Calculated properties

formula & symmetry & case & method & result \\
\hline
MgAl2As2Se & #31 & temperature: 300 & r²SCAN+rVV10 & isotopically pure average lattice thermal conductivity at 300 K (r2SCAN, BTE) 21.04 W/mK; four-phonon contribution to the total scattering rate of heat-carrying phonons at 300 K (BTE, r2SCAN) 16.7 %; phonon MFP at 50% of cumulative κ_L at 300 K from the Boltzmann transport equation with r2SCAN 108.5 nm \\
B2SeS & #164 & temperature: 300 & r²SCAN+D4 & isotopically pure average lattice thermal conductivity at 300 K (r2SCAN, BTE) 128.21 W/mK; four-phonon contribution to the total scattering rate of heat-carrying phonons at 300 K (BTE, r2SCAN) 2.0 %; phonon MFP at 50% of cumulative κ_L at 300 K from the Boltzmann transport equation with r2SCAN 162.8 nm \\
PtIrTeSe3 & #62 & temperature: 300 & r2SCAN meta-GGA & isotopically pure average lattice thermal conductivity at 300 K (r2SCAN, BTE) 17.96 W/mK; four-phonon contribution to the total scattering rate of heat-carrying phonons at 300 K (BTE, r2SCAN) 5.4 %; phonon MFP at 50% of cumulative κ_L at 300 K from the Boltzmann transport equation with r2SCAN 107.2 nm \\
AgSi2P3 & #9 & temperature: 300 & r²SCAN+rVV10 & isotopically pure average lattice thermal conductivity at 300 K (r2SCAN, BTE) 9.42 W/mK; four-phonon contribution to the total scattering rate of heat-carrying phonons at 300 K (BTE, r2SCAN) 9.6 %; phonon MFP at 50% of cumulative κ_L at 300 K from the Boltzmann transport equation with r2SCAN 317.8 nm \\
PrBiHf2O7 & Cc & temperature: 300 & r2SCAN meta-GGA & isotopically pure average lattice thermal conductivity at 300 K (r2SCAN, BTE) 1.10 W/mK; four-phonon contribution to the total scattering rate of heat-carrying phonons at 300 K (BTE, r2SCAN) 18.7 %; phonon MFP at 50% of cumulative κ_L at 300 K from the Boltzmann transport equation with r2SCAN 11.4 nm \\
HgZnBe2S4 & #121 & temperature: 300 & r2SCAN meta-GGA & isotopically pure average lattice thermal conductivity at 300 K (r2SCAN, BTE) 6.50 W/mK; four-phonon contribution to the total scattering rate of heat-carrying phonons at 300 K (BTE, r2SCAN) 13.9 %; phonon MFP at 50% of cumulative κ_L at 300 K from the Boltzmann transport equation with r2SCAN 42.6 nm \\
tungsten sulfide selenide & #164 & temperature: 300 & r²SCAN+rVV10 & isotopically pure average lattice thermal conductivity at 300 K (r2SCAN, BTE) 88.70 W/mK; four-phonon contribution to the total scattering rate of heat-carrying phonons at 300 K (BTE, r2SCAN) 4.4 %; phonon MFP at 50% of cumulative κ_L at 300 K from the Boltzmann transport equation with r2SCAN 285.4 nm \\
delafossite CuScO2 & R-3m & temperature: 300 & r2SCAN meta-GGA & isotopically pure average lattice thermal conductivity at 300 K (r2SCAN, BTE) 22.99 W/mK; four-phonon contribution to the total scattering rate of heat-carrying phonons at 300 K (BTE, r2SCAN) 18.5 %; phonon MFP at 50% of cumulative κ_L at 300 K from the Boltzmann transport equation with r2SCAN 83.1 nm; r2SCAN phonon thermal conductivity in the a direction at 300 K from Boltzmann transport theory 18.99 W/mK; b-axis lattice thermal conductivity at 300 K from the Boltzmann transport equation with r2SCAN 18.99 W/mK \\
Rb10Cu2Cd3Sn3Sb2 & #63 & temperature: 300 & r2SCAN meta-GGA & isotopically pure average lattice thermal conductivity at 300 K (r2SCAN, BTE) 0.36 W/mK; four-phonon contribution to the total scattering rate of heat-carrying phonons at 300 K (BTE, r2SCAN) 15.7 %; phonon MFP at 50% of cumulative κ_L at 300 K from the Boltzmann transport equation with r2SCAN 4.6 nm \\
NaAlSi7P2 & #11 & temperature: 300 & r2SCAN meta-GGA & isotopically pure average lattice thermal conductivity at 300 K (r2SCAN, BTE) 10.28 W/mK; four-phonon contribution to the total scattering rate of heat-carrying phonons at 300 K (BTE, r2SCAN) 20.1 %; phonon MFP at 50% of cumulative κ_L at 300 K from the Boltzmann transport equation with r2SCAN 20.2 nm \\
Mg18O17(O2) & #164 & temperature: 300 & r2SCAN meta-GGA & isotopically pure average lattice thermal conductivity at 300 K (r2SCAN, BTE) 33.63 W/mK; four-phonon contribution to the total scattering rate of heat-carrying phonons at 300 K (BTE, r2SCAN) 10.7 %; phonon MFP at 50% of cumulative κ_L at 300 K from the Boltzmann transport equation with r2SCAN 24.6 nm \\